* NbMoN2 (P3m1, trigonal): PET-OMat-S (machine-learned potential) energy of formation -0.70 eV per atom
* CoPd (Pm-3m): SevenNet-l3i5 (machine-learned potential) energy of formation 0.15 eV per atom
* In4AlGaN6 (Cm, monoclinic): GGA-PBE energy of formation -0.18 eV per atom
* Li4YTaO6 (C2): r²SCAN (remark: doubtful: it includes the strain energy of another functional's geometry) energy of formation -2.89 eV per atom
* RbNb2O6 (Fd-3m, cubic): PW91 (remark: doubtful: it includes the strain energy of another functional's geometry) energy of formation -2.28 eV per atom
* ordered TiS0.75Se1.25 (P3m1, trigonal): r²SCAN (remark: doubtful: it includes the strain energy of another functional's geometry) energy of formation -1.38 eV per atom
* Ni4In7Sb (R3m, rhombohedral): SevenNet-0 (machine-learned potential) energy of formation -0.17 eV per atom
* Ni3Pd (R-3m, rhombohedral): vdW-DF (remark: doubtful: it includes the strain energy of another functional's geometry) energy of formation 0.13 eV per atom
* In3BP2As2 (Pm, monoclinic): GGA-PBE energy of formation 0.07 eV per atom
* Hf2SnO6 (Immm): GGA-PBE energy of formation -2.74 eV per atom
* ordered Pb3SnSe3.5Te0.5 (Pm, monoclinic): LDA energy of formation -0.46 eV per atom
* ordered AlAs0.5P0.5 (P21/m, monoclinic): GGA-PBE energy of formation -0.28 eV per atom